Computed values

Y3SnN (Pm-3m) by r²SCAN -> density of states at the Fermi energy including spin-orbit interaction 0.54 per eV per atom